DFT results

Within r²SCAN+rVV10, Y2AuSb4 (P-4m2) is found to have a colour CIELAB (L*) of 74, a colour CIELAB (a*) of 0.00, a colour CIELAB (b*) of 0.00 and a colour CIELAB (C*) of 1.

Within DFT-r2SCAN, Y₂Pt₈As (Amm2) is found to have a colour CIELAB (L*) of 81, a colour CIELAB (a*) of 1, a colour CIELAB (b*) of 3 and a colour CIELAB (C*) of 3.

Within DFT-r2SCAN, TiRh3Ga2 (Cmmm) is found to have a colour CIELAB (L*) of 76, a colour CIELAB (a*) of -1, a colour CIELAB (b*) of -3 and a colour CIELAB (C*) of 3.

Sc₃RhGa₂AlSn₂ (Amm2) was studied in DFT-r2SCAN, where its colour CIELAB (L*) equals 75, its colour CIELAB (a*) equals 1, its colour CIELAB (b*) equals -2 and its colour CIELAB (C*) equals 2.

Sr3Pt2Sn7 (Cmmm) was studied in DFT-r2SCAN, where its colour CIELAB (L*) equals 79, its colour CIELAB (a*) equals 0.00, its colour CIELAB (b*) equals 8 and its colour CIELAB (C*) equals 8.

Within DFT-r2SCAN, Sc₂AlN (P6₃/mmc) is found to have a colour CIELAB (L*) of 72, a colour CIELAB (a*) of -4, a colour CIELAB (b*) of -3 and a colour CIELAB (C*) of 5.

PdSnTe₄ (P2/m) was studied in r²SCAN+rVV10, where its colour CIELAB (L*) equals 89, its colour CIELAB (a*) equals -1, its colour CIELAB (b*) equals 4 and its colour CIELAB (C*) equals 4.

Zr₃Rh₂PtZn₃ (P6̄2m) was studied in DFT-r2SCAN, where its colour CIELAB (L*) equals 79, its colour CIELAB (a*) equals -2, its colour CIELAB (b*) equals 1 and its colour CIELAB (C*) equals 3.

Ti₃TaW (C2/m) was studied in DFT-r2SCAN, where its colour CIELAB (L*) equals 77, its colour CIELAB (a*) equals 1, its colour CIELAB (b*) equals 4 and its colour CIELAB (C*) equals 4.

Cu₂MnSbO₄ (P3̄m1) was studied in r²SCAN+U, where its colour CIELAB (L*) equals 54, its colour CIELAB (a*) equals -2, its colour CIELAB (b*) equals 0.00 and its colour CIELAB (C*) equals 2.

YSc₂Pt₂In₃ (Amm2) was studied in DFT-r2SCAN, where its colour CIELAB (L*) equals 80, its colour CIELAB (a*) equals 1, its colour CIELAB (b*) equals 6 and its colour CIELAB (C*) equals 6.

Within DFT-r2SCAN, YSc2ZrSb2 (I4mm) is found to have a colour CIELAB (L*) of 69, a colour CIELAB (a*) of 4, a colour CIELAB (b*) of -1 and a colour CIELAB (C*) of 4.

Within DFT-r2SCAN, ScZrAuIn (P4mm) is found to have a colour CIELAB (L*) of 73, a colour CIELAB (a*) of 2, a colour CIELAB (b*) of 2 and a colour CIELAB (C*) of 3.

LaYAgAu (F4̄3m) was studied in DFT-r2SCAN, where its colour CIELAB (L*) equals 71, its colour CIELAB (a*) equals 9, its colour CIELAB (b*) equals -7 and its colour CIELAB (C*) equals 12.

Within DFT-r2SCAN, MgIn₂Ga₆ (P6/mmm) is found to have a colour CIELAB (L*) of 89, a colour CIELAB (a*) of 3, a colour CIELAB (b*) of -2 and a colour CIELAB (C*) of 3.

Within DFT-r2SCAN, K₄CePa₃O₁₂ (Im3̄m) is found to have a colour CIELAB (L*) of 38, a colour CIELAB (a*) of -1, a colour CIELAB (b*) of -11 and a colour CIELAB (C*) of 11.